DFT results

MACE-MPA-0 (machine-learned potential) run on Ta6FeBi2 (P-62m) finished: volume = 18.6 Å³ per atom